A Ga-on-Si substitution in 3C-silicon carbide (space group F-43m) (-1 charge state, 1 × 10²⁰ defects per cm³, excluding phonon scattering by free carriers) was studied in PBEsol (partly with r2SCAN force constants) + T-matrix and Boltzmann transport (remark: the same calculation in r2SCAN missed its lab check on dopants that give free carriers; the defect's scattering is probably a little low; may not be converged in the phonon mesh), where its reduction in lattice thermal conductivity at 300 K equals 52 % and its 1/κ_defective − 1/κ_pristine at 300 K equals 2.2 m K/kW.